When carbon incorporated on the oxygen sublattice in Ag2O3 [No. 43] (16b position, fractional coordinates 0.02, 0.33, 0.12, equilibrated with the material's decomposition products) is calculated with r²SCAN with HSE06 band edges, the E_form at the VBM (q = +2) is 3.87 eV, the E_form at the VBM (q = +1) is 4.98 eV, the E_form at the VBM (q = -1) is 7.80 eV and the E_form at the VBM (q = -2) is 10.00 eV. We ran r²SCAN+rVV10 on an AsBa2NZn(001) slab [No. 11] (terminated by Ba over As, from the bulk band edges) and found that its valence band maximum below the vacuum level is 2.46 eV.